First-principles data

r²SCAN gives a Mo_{Si} center in IrSi (Pnma, No. 62) (remark: not checked against measurements) a heat of solution of molybdenum (references: bulk Mo and bulk Si) of 2.52 eV.

PBEsol on rescaled r2SCAN geometries predicts that a B_{i} center in HfC (Fm-3m, No. 225) (most stable site, B next to 3 C and 1 Hf, B taken from α-rhombohedral B) (remark: not checked against measurements) has a solution energy without ZPE correction of 2.76 eV.

r²SCAN predicts that V on Al's site in Ni2Al3 (P-3m1) (the lowest of the inequivalent sites) (remark: not checked against measurements) has a heat of solution of vanadium (references: bulk V and bulk Al) of 1.58 eV.

PBEsol on r2SCAN geometries gives a Na_{Rh} center in RhAl (Pm-3m, No. 221) (remark: not checked against measurements) a heat of solution of sodium (references: bulk Na and bulk Rh) of 3.77 eV.

r²SCAN gives interstitial Re in MoP (P-6m2) (remark: not checked against measurements) an E_sol(Re) vs. bulk Re of 7.49 eV.

r2SCAN+rVV10 on rescaled r2SCAN geometries predicts that Br bound to the N vacancy in TaN (P-6m2, No. 187) (Br next to 6 Ta and 8 N, including the vacancy's formation, Br taken from HBr with release of H2, removed N referred to the pure element) (remark: not checked against measurements) has a solution energy without ZPE correction of 8.88 eV and a dissolution energy with r2SCAN zero-point correction of 8.91 eV.

PBEsol on r2SCAN geometries gives an extra Pd atom in amorphous Ta4N (relaxed from the largest voids, mean over sites) (remark: not checked against measurements; a learned potential made the glass) an E_sol vs. bulk Pd of -0.75 eV.

r2SCAN on r2SCAN+rVV10 geometries gives one H2 molecule in amorphous phase of MgAl2O4 (at one cell's lowest site, centred 2.65 Å from the nearest atom of the undisturbed glass, closest contact H to O 2.46 Å) (remark: not checked against measurements; a learned potential made the glass) an insertion energy (from the gas phase, negative when bound) of 0.08 eV.

r²SCAN gives a Br_{i} center in Ti5Si3 (P6_3/mcm, No. 193) (most stable site, Br next to 6 Ti, Br taken from Br2 gas) (remark: not checked against measurements) a solution energy without ZPE correction of -0.23 eV and a heat of solution with zero-point correction of -0.20 eV.

RPBE on r2SCAN geometries gives a Cr_{Mo} center in MoC (P-6m2, No. 187) (remark: not checked against measurements) a heat of solution of chromium (references: bulk Cr and bulk Mo) of 0.66 eV.

r²SCAN predicts that a Sn_{i} center in IrO2 (P4_2/mnm, No. 136) (remark: not checked against measurements; it pushes an atom of Ir off its site) has an E_sol(Sn) vs. bulk Sn of 4.08 eV.

optB86b-vdW on r2SCAN geometries gives a Sc_{Ta} center in Ta2N (P-31m, No. 162) (remark: not checked against measurements) a heat of solution of scandium (references: bulk Sc and bulk Ta) of -0.88 eV.

r²SCAN gives a Li_{Ti} center in TiB2 (P6/mmm, No. 191) (remark: not checked against measurements; may not be converged with the cell's size) a heat of solution of lithium (references: bulk Li and bulk Ti) of 3.07 eV.

RPBE on r2SCAN geometries predicts that Bi on Mo's site in Mo2C (Pbcn) (remark: not checked against measurements) has a heat of solution of bismuth (references: bulk Bi and bulk Mo) of 5.28 eV.

PBEsol on r2SCAN geometries predicts that a La_{Au} center in AuAl2 (Fm-3m, No. 225) (rich limits set by the pure elements or spontaneous vacancies, ignoring other compounds) (remark: not checked against measurements) has a defect formation energy of dissolved La, Au-rich chemical potentials, bulk La reference of 3.56 eV and a defect formation energy of dissolved La, Al-rich chemical potentials, bulk La reference of 2.20 eV.

optB86b-vdW on r2SCAN geometries predicts that a Sn_{Si} center in Ni2Si (Pnma, No. 62) (rich limits set by the pure elements or spontaneous vacancies, ignoring other compounds) (remark: not checked against measurements) has a defect formation energy of dissolved Sn, Ni-rich chemical potentials, bulk Sn reference of 0.08 eV and a defect formation energy of dissolved Sn, Si-rich chemical potentials, bulk Sn reference of 1.69 eV.

PBEsol on r2SCAN geometries predicts that a Sc_{Si} center in WSi2 (I4/mmm, No. 139) (rich limits set by the pure elements or spontaneous vacancies, ignoring other compounds) (remark: not checked against measurements; may not be converged with the cell's size) has a defect formation energy of dissolved Sc, W-rich chemical potentials, bulk Sc reference of 0.74 eV and a defect formation energy of dissolved Sc, Si-rich chemical potentials, bulk Sc reference of 1.41 eV.

r²SCAN predicts that amorphous Si3N4 with one added Nb atom (charge +1, Fermi level at mid-gap, mean over cells' lowest sites) (remark: not checked against measurements; a learned potential made the glass; the guest binds to a flaw of the glass in some cells) has an E_sol vs. bulk Nb of 1.23 eV and a solution energy referenced to the isolated Nb atom of -5.19 eV.

PBEsol on r2SCAN geometries gives a Cr_{i} center in Ti2AlC (P6_3/mmc, No. 194) (remark: not checked against measurements) an E_sol(Cr) vs. bulk Cr of 2.36 eV.

r²SCAN gives an In_{i} center in Ti2CN (I4_1/amd, No. 141) (an ordered alloy) (remark: not checked against measurements; it pushes an atom of N off its site) an E_sol(In) vs. bulk In of 12.84 eV.

HSE06 on r2SCAN geometries gives amorphous MgSiO3 with one added Co atom (charge +1, Fermi level at mid-gap, mean over cells' lowest sites) (remark: not checked against measurements; a learned potential made the glass; the glass settled further in some cells) a solution energy referenced to the isolated Co atom of -2.85 eV.

RPBE on rescaled r2SCAN geometries predicts that a S_{i} center in CoSi (P2_13, No. 198) (most stable site, S taken from H2S with release of H2) (remark: not checked against measurements; the small cell strains the interstitial, raising its energy) has a solution energy without ZPE correction of 6.67 eV and a dissolution energy with r2SCAN zero-point correction of 6.62 eV.

optB86b-vdW on r2SCAN geometries gives a Sc_{Si} center in RhSi (Pnma, No. 62) (rich limits set by the pure elements or spontaneous vacancies, ignoring other compounds) (remark: not checked against measurements) a defect formation energy of dissolved Sc, Rh-rich chemical potentials, bulk Sc reference of -0.82 eV and a defect formation energy of dissolved Sc, Si-rich chemical potentials, bulk Sc reference of 0.75 eV.

PBEsol on rescaled r2SCAN geometries predicts that vacancy-trapped nitrogen in Ta (Im-3m, No. 229) (N next to 6 Ta, including the vacancy's formation, N taken from NH3 with release of H2) (remark: not checked against measurements) has a solution energy without ZPE correction of 1.28 eV and a dissolution energy with r2SCAN zero-point correction of 0.88 eV.